cubic Eu1 N2 Ti1 in Fd-3m
functional: r2SCAN
B<sub>0</sub>: 194 GPa

antifluorite K<sub>2</sub>Te
functional: r2SCAN+rVV10
B<sub>0</sub>: 15 GPa

hexagonal Ba1 In5 Ni3 in P6/mmm
functional: r2SCAN
B<sub>0</sub>: 47 GPa

hexagonal F3 Na1 Sn1 in P6<sub>3</sub>mc
functional: r2SCAN
B<sub>0</sub>: 22 GPa

ReCoNi2 in Pmmn
functional: r2SCAN
B<sub>0</sub>: 273 GPa

tetragonal La1 Si2 Y1 Zn2 in I-4m2, ISPIN = 1
functional: r2SCAN
B<sub>0</sub>: 86 GPa

tetragonal Hg1 Li1 O4 P1 in P-42<sub>1</sub>m
functional: r2SCAN+rVV10
B<sub>0</sub>: 91 GPa

cubic Laves phase HfMo<sub>2</sub>
functional: r2SCAN
B<sub>0</sub>: 205 GPa